First-principles data

1. Ta<sub>3</sub>WS<sub>7</sub>Se (space group Cm), I-for-S substitution (site 6 of 7), substitution level 1/21: HSE06 hybrid DFT (remark: doubtful: it includes the strain energy of another functional's geometry) ΔE<sub>sub</sub> 0.51 eV
2. beta-Lu<sub>2</sub>Si<sub>2</sub>O<sub>7</sub>, La-for-Lu substitution, substitution level 1/6: r2SCAN meta-GGA ΔE<sub>sub</sub> 0.21 eV
3. Ba<sub>2</sub>Au<sub>3</sub>AgGa<sub>4</sub> (space group C222), La-for-Ba substitution, substitution level 1/6: WC (remark: doubtful: it includes the strain energy of another functional's geometry) ΔE<sub>sub</sub> -0.25 eV
4. Ti<sub>4</sub>NbAl<sub>5</sub> (space group Cm), Cd-for-Al substitution (next to 6 Al, 2 Nb and 4 Ti), substitution level 1/15: r2SCAN+rVV10 (remark: doubtful: it includes the strain energy of another functional's geometry) ΔE<sub>sub</sub> 0.96 eV
5. MnP-type PdSi (space group Pnma), Cu substituting for Pd, 1 in 16: SOGGA (remark: doubtful: it includes the strain energy of another functional's geometry) ΔE<sub>sub</sub> 1.43 eV
6. Cd<sub>3</sub>Hg<sub>2</sub>Se<sub>5</sub> (space group Cm), Ag-for-Cd substitution (site 2 of 2), substitution level 1/9: PET-OMat-S+D3(BJ) (machine-learned potential) ΔE<sub>sub</sub> 1.40 eV
7. HfTiS<sub>2</sub>Se<sub>2</sub> (space group P3m1), N-for-S substitution (site 2 of 4), substitution level 1/12: GAM (remark: doubtful: it includes the strain energy of another functional's geometry) ΔE<sub>sub</sub> 0.94 eV
8. zincblende BeSe, Sn-for-Be substitution, substitution level 1/16: PET-OMat-S (machine-learned potential) ΔE<sub>sub</sub> 3.21 eV
9. ScRhAu2 (space group P4/mmm), Lu substituting for Sc, 1 in 8: r2SCAN meta-GGA ΔE<sub>sub</sub> -0.08 eV
10. Si<sub>8</sub>C<sub>7</sub>Ge (space group F-43m), B-for-C substitution (site 2 of 2), substitution level 1/28: rMS-RPBEl (remark: doubtful: it includes the strain energy of another functional's geometry) ΔE<sub>sub</sub> 0.84 eV
11. SnSi5C6 (space group R3), P substituting for C (site 2 of 4), 1 in 24: DFT-LDA (remark: doubtful: it includes the strain energy of another functional's geometry) ΔE<sub>sub</sub> 2.05 eV
12. L12 TiIr3 (space group Pm-3m), In substituting for Ti, 1 in 8: AM05 (remark: doubtful: it includes the strain energy of another functional's geometry) ΔE<sub>sub</sub> 3.29 eV
13. TaNbSi2P2 (space group P4mm), C substituting for P (next to 4 Nb, 4 P and 1 Ta), 1 in 16: r2SCAN meta-GGA ΔE<sub>sub</sub> 3.19 eV
14. MgMoIr<sub>2</sub> (space group P4/mmm), Pt-for-Ir substitution, substitution level 1/16: HSE06 hybrid DFT ΔE<sub>sub</sub> -0.63 eV
15. Ca2AgO6At (space group R3), Te substituting for At, 1 in 4: PET-MAD-S 1.6 (machine-learned potential) ΔE<sub>sub</sub> -3.62 eV
16. MgCr<sub>2</sub>O<sub>4</sub> (space group I4<sub>1</sub>/amd), Pt-for-Cr substitution, substitution level 1/8: optB88-vdW (remark: doubtful: it includes the strain energy of another functional's geometry) ΔE<sub>sub</sub> 5.54 eV
17. Zr<sub>4</sub>PtGa (space group I422), Hf-for-Zr substitution, substitution level 1/16: BEEF-vdW ΔE<sub>sub</sub> 0.08 eV
18. Ti<sub>3</sub>Co<sub>2</sub> (space group P4/mmm), Fe-for-Co substitution (13-fold site), substitution level 1/16: SevenNet-0 (machine-learned potential) ΔE<sub>sub</sub> 0.07 eV
19. Ta<sub>2</sub>Nb<sub>4</sub>CN<sub>5</sub> (space group Pmm2), W-for-Ta substitution (next to 6 N), substitution level 1/8: DFT (PBEsol) ΔE<sub>sub</sub> 1.29 eV
20. LuIr<sub>3</sub>B<sub>2</sub> (space group P6/mmm), Sr-for-Lu substitution, substitution level 1/6: HSE06 hybrid DFT ΔE<sub>sub</sub> 1.16 eV
21. Ga<sub>2</sub>Se<sub>2</sub>Te (space group I4<sub>1</sub>md), Pb-for-Ga substitution, substitution level 1/12: DFT (PBEsol) ΔE<sub>sub</sub> 1.35 eV
22. CaMgPt<sub>2</sub>Al<sub>2</sub> (space group P-3m1), In-for-Al substitution, substitution level 1/12: BEEF-vdW ΔE<sub>sub</sub> 0.57 eV
23. LuCo<sub>3</sub>B<sub>2</sub> (space group P6/mmm), Sc-for-Lu substitution, substitution level 1/6: OFR2 (remark: doubtful: it includes the strain energy of another functional's geometry) ΔE<sub>sub</sub> -0.08 eV
24. SrCa<sub>2</sub>ZnO<sub>4</sub> (space group Cmcm), Al-for-Zn substitution, substitution level 1/4: r2SCAN+SOC ΔE<sub>sub</sub> -1.37 eV
25. NbO (space group Pm-3m), Ba substituting for Nb, 1 in 12: DFT (PBEsol) ΔE<sub>sub</sub> 3.59 eV
26. MgRh2 (space group Fd-3m), Ca substituting for Mg, 1 in 8: r2SCAN meta-GGA ΔE<sub>sub</sub> -0.55 eV
27. Mo<sub>3</sub>Co<sub>3</sub>Al<sub>2</sub> (space group R32), Pb-for-Al substitution, substitution level 1/8: MACE-MPA-0 (machine-learned potential) ΔE<sub>sub</sub> 2.08 eV
28. SrSi2-type BaSi<sub>2</sub>, Y-for-Ba substitution, substitution level 1/8: SevenNet-0 (machine-learned potential) ΔE<sub>sub</sub> 0.14 eV
29. Ti<sub>2</sub>TaAl<sub>9</sub> (space group P-1), Si-for-Al substitution (site 3 of 4), substitution level 1/18: r2SCAN meta-GGA ΔE<sub>sub</sub> 0.04 eV
30. La<sub>2</sub>Au<sub>4</sub>Ga<sub>3</sub>Sb (space group P-4m2), Sn-for-Sb substitution, substitution level 1/4: DFT (PBEsol) ΔE<sub>sub</sub> -0.26 eV
31. Nb<sub>3</sub>Al<sub>2</sub>C (space group P4<sub>1</sub>32), O-for-C substitution, substitution level 1/4: optB88-vdW (remark: doubtful: it includes the strain energy of another functional's geometry) ΔE<sub>sub</sub> -2.94 eV
32. cubic antiperovskite Ba<sub>3</sub>SnO, Cl-for-O substitution, substitution level 1/8: MACE-MPA-0 (machine-learned potential) ΔE<sub>sub</sub> 2.85 eV